First-principles data

compound & symmetry & system & method & result \\
\hline
Pt-Ni-Cu-Al compound PtNiCuAl3 & R3m & Au replacing Ni, 1 of 4 replaced & optB86b-vdW & density of states within about 0.4 eV of the Fermi level 0.464 states/eV per atom \\
tin platinum sulfide (SnPtS4) & C2/m & - & PBE+D3(BJ) & mean electron effective mass 0.40 m_e \\